Simulation summary

Q: What does PBE give for monoclinic Ge4SSeTe2 (space group P2/m, no. 10)?
A: The a-axis length is 7.069 Å, the unit cell dimension b is 4.095 Å, the cell parameter along the c axis is 7.096 Å, the theoretical density is 5.634 g/cm³, the average distance from each atom to its closest neighbor is 2.842 Å and the conventional unit-cell parameter β is 109.5 degrees.

Task: estimate the rigid-ion Morse (force field) result for hexagonal Zn2Sc2O5 (space group P63/mmc, no. 194) ((11-20)-plane biaxial strain: -0.75%).
Answer: average volume per atom 12 Å3/atom